| formula | system | theory | result |
|---|---|---|---|
| encounter complex in the gas-phase protolytic reaction of Al(CH3)2F with HF yielding Al(CH3)F2 and CH4 | S = 0 | ωB97X-D3(BJ) | aluminum–carbon distance for the bond that the reaction cleaves 1.94 Å; Mayer bond order (MBO) of the Al–C bond cleaved during the reaction 1.08; hydrogen–fluorine distance for the bond that the reaction cleaves 0.96 Å; Mayer bond order (MBO) of the H–F bond cleaved during the reaction 0.83; Al–F distance (bond formed in the reaction) 2.10 Å; bond order (Mayer) of the Al–F bond formed on going from reactants to products 0.33 |
| the transition state of the gas-phase ligand exchange Ir(CH2CHCHCH2)Cp + AlCl3 → Ir(CH2CHCHCH2)Cl + AlCpCl2 | singlet path, step 1 of 2 | ωB97X-D3(BJ) | Al–C distance (bond formed in the reaction) 2.14 Å; bond order (Mayer) of the Al–C bond formed on going from reactants to products 0.65 |
| intermediate of the gas-phase ligand exchange MoCp2Cl2 + AlH3 → MoHCpCl2 + AlH2Cp | 2S+1 = 1, both reactant-side and product-side bonds present | ωB97X-D3(BJ) | Al–C distance (bond formed in the reaction) 2.13 Å; bond order (Mayer) of the Al–C bond formed on going from reactants to products 0.80 |
| transition state of the gas-phase ligand exchange NbCp(CO)4 + AlH3 → NbH(CO)4 + AlH2Cp | step 1 of the 2-step singlet mechanism | ωB97X-D3(BJ) | Al–C distance (bond formed in the reaction) 2.29 Å; bond order (Mayer) of the Al–C bond formed on going from reactants to products 0.47 |